Calculated properties

1. Rh₆TiSc₅ (Cmmm): r²SCAN modulus of rigidity 49.6 GPa, Young's modulus (Y) 135 GPa, Poisson's ratio 0.36, crystal density 7.57 g/cc, inverse volume compressibility 156 GPa, universal anisotropy 0.18